Formula & Symmetry & System & Theory & Remark & Result \\
\hline
orthorhombic As3 Ga5 Se3 & Pmm2 & Ga-site Hg (next to 3 As and 1 Se), site fraction 1/30 & SevenNet-0 (machine-learned potential) & - & substitutional energy 0.92 eV \\
AuAg4 & I4/m & (110) surface, 9.1 Å film & WC+SOC & - & density of states N(E) averaged over approximately E$_F$ ± 0.2 eV 0.321 states/eV per atom \\
tetragonal Mo1 W5 & P4/mmm & - & r2SCAN meta-GGA & - & cell volume per atom 15.9 Å³ per atom \\
Fe6Ga2B & P-62m & - & r2SCAN meta-GGA & - & total magnetic moment per atom 1.67 Bohr magnetons per atom \\
tetragonal Cr6 Mo1 Ti4 W1 & I4/mmm & - & HSE06 hybrid DFT & doubtful: a missing or small moment may come from starting with too little spin, or none & cell volume per atom 13.5 Å³ per atom \\
tetragonal Ga2 Mo1 Nb2 & P4/mbm & - & DFT (PBEsol) & - & cell volume per atom 15.8 Å³ per atom \\
RuRh6Pd & P4/mmm & neutral Rh-on-Pd antisite, 32-atom cell, from the pure elements & DFT-LDA & doubtful: it includes the strain energy of another functional's geometry & formation enthalpy -0.09 eV \\
triclinic Al1 As5 In6 Sb2 & P1 & neutral vacancy on the As sublattice (site 5 of 5), 28-atom host supercell, chemical potentials taken from the elemental phases & PET-MAD-S 1.6 (machine-learned potential) & - & formation enthalpy 2.43 eV \\